Simulation summary

Al4Sb3P in Imma by r2SCAN+rVV10 (remark: doubtful: it includes the strain energy of another functional's geometry) => ΔH_mix relative to AlP (P42/mnm) and AlSb (P42/mnm) 43.01 meV/atom